GeP, sheet, -2.4% biaxial strain in its plane / GGA-PBEsol / mean nearest-neighbor separation 2.329 angstrom / thickness excluding van der Waals radii 5.062 angstrom / smallest first-neighbour distance of phosphorus 2.326 angstrom / first-shell P bond distance (max.) 2.353 angstrom
Ti2NbN3 [C2/m], shear strain of +3.6% between the [010] and [100] directions / LDA / mean nearest-neighbor separation 2.084 angstrom / smallest first-neighbour distance of nitrogen 2.052 angstrom / first-shell N bond distance (max.) 2.171 angstrom
CoC2N2S2, isolated sheet, +1% in-plane biaxial strain / LDA / mean nearest-neighbor separation 1.399 angstrom / thickness excluding van der Waals radii 2.787 angstrom / smallest first-neighbour distance of nitrogen 1.176 angstrom / first-shell N bond distance (max.) 1.176 angstrom
Au3Cu3Sn2 [Amm2], +3% shear strain between [010] and [100] / GGA-PBEsol / mean nearest-neighbor separation 2.656 angstrom / smallest first-neighbour distance of tin 2.719 angstrom / first-shell Sn bond distance (max.) 3.088 angstrom
BiSbO2Te2 [Cmmm], in the unit cell of BiSbO2Se2 / GGA-PBE / mean nearest-neighbor separation 2.387 angstrom / mean distance between the Te site and its first-shell neighbors 2.796 angstrom
LiFeNbO4 [Imma], +4.5% shear strain between [100] and [010] / GGA-PBE / mean nearest-neighbor separation 2.017 angstrom / smallest first-neighbour distance of oxygen 1.991 angstrom / first-shell O bond distance (max.) 2.212 angstrom
VCr3B3C [Amm2], (001) biaxial strain, ε∥ = +1.6%, ε⊥ = 0 / GGA-PBEsol / mean nearest-neighbor separation 1.956 angstrom / smallest first-neighbour distance of vanadium 2.178 angstrom / first-shell V bond distance (max.) 2.278 angstrom
Zr2MoRh3 [R-3m], (0001) biaxial strain, ε∥ = +3%, ε⊥ = 0 / GGA-PBE / mean nearest-neighbor separation 2.734 angstrom / smallest first-neighbour distance of zirconium 2.989 angstrom / first-shell Zr bond distance (max.) 3.312 angstrom